First-principles data

* W2VB4 (Immm): PET-OMAD-S (machine-learned potential) polycrystalline shear modulus in the Voigt-Reuss-Hill approximation 182.5 GPa, VRH-averaged elastic modulus E 454.1 GPa, νH 0.244, polycrystalline longitudinal sound velocity 6.736 km/s, aggregate shear-wave velocity VS 3.920 km/s, Debye temperature (elastic) 617.4 K
* CaAg2Se2 (P-3m1): PET-OMAD-S+D3(BJ) (machine-learned potential) polycrystalline shear modulus in the Voigt-Reuss-Hill approximation 23.06 GPa, VRH-averaged elastic modulus E 62.00 GPa, stiffness matrix element C11 103.1 GPa, stiffness matrix element C12 56.58 GPa, stiffness matrix element C13 48.21 GPa, stiffness matrix element C33 88.59 GPa
* As2 Bi4 Se3 Te1 (Cm): GGA-PBEsol polycrystalline shear modulus in the Voigt-Reuss-Hill approximation 19.15 GPa, VRH-averaged elastic modulus E 48.76 GPa, νH 0.273, polycrystalline longitudinal sound velocity 2.756 km/s, aggregate shear-wave velocity VS 1.539 km/s, Debye temperature (elastic) 168.5 K
* HfZr3O8 (I-42m): r²SCAN polycrystalline shear modulus in the Voigt-Reuss-Hill approximation 69.60 GPa, VRH-averaged elastic modulus E 186.5 GPa, highest Gamma-point phonon wavenumber of the calculated cell 712.7 1/cm, enthalpy of mixing ΔH_mix from the P42/nmc end members HfO2 and ZrO2 0.805 meV atom⁻¹, νH 0.339, polycrystalline longitudinal sound velocity 6.326 km/s